DFT results

formula, space group, case, theory, remark, result
Hf2Cu2GaSiAs2, P-4m2, -, HSE06, -, DOS near EF (about ±0.2 eV) 0.175 states/eV per atom
Sc2Pd2Pb, P4/mbm, "+3% (110) biaxial strain, out-of-plane dimension fixed", PBEsol, -, DOS near EF (about ±0.2 eV) 0.562 states/eV per atom; elastic strain energy 22.91 meV/atom; direction-averaged in-plane stress σip (positive for tension) 5.926 GPa
ZrTiTe4, P2/m, ε_biax = -1.2% in the (100) plane, r2SCAN+D3(BJ), "doubtful: the average over energy may be far from the value at the Fermi level itself, and can even change the other way", DOS near EF (about ±0.2 eV) 0.302 states/eV per atom
Ta3Cr5, Cmmm, -, MGGAC, -, DOS near EF (about ±0.2 eV) 0.647 states/eV per atom
V5Pd, C2/m, ε_biax = -0.75% in the (001) plane, r2SCAN, -, DOS near EF (about ±0.2 eV) 0.832 states/eV per atom; elastic strain energy 1.426 meV/atom; direction-averaged in-plane stress σip (positive for tension) -2.425 GPa
Cs2Cd2PBi, P4mm, -, TM, -, DOS near EF (about ±0.2 eV) 0.071 states/eV per atom
Fe2PtAl3, P4/mmm, -2% [100] uniaxial strain, LDA, -, DOS near EF (about ±0.2 eV) 0.721 states/eV per atom; near-EF spin polarization -33.59 %; maximum site-projected spin moment 0.255 μB
V3Cr3RhGa, R3, lattice fixed to that of V3Mo3RhGa, PBEsol, -, DOS near EF (about ±0.2 eV) 1.187 states/eV per atom; near-EF spin polarization 1.19 %; maximum site-projected spin moment 1.134 μB